DFT results

When Hf(NMe2)4 adsorbed on chlorinated monoclinic HfO2(-111), with 2.3 terminal Cl and 6.9 bridging Cl per nm² (coverage 0.76 per nm², intact) is calculated with r²SCAN+rVV10, the nearest nonbonded approach of adsorbate Hf to surface Cl is 4.03 angstrom, the maximum change in Hf–N bond length upon adsorption is 0.013 angstrom and the maximum change in C–N bond length upon adsorption is -0.010 angstrom.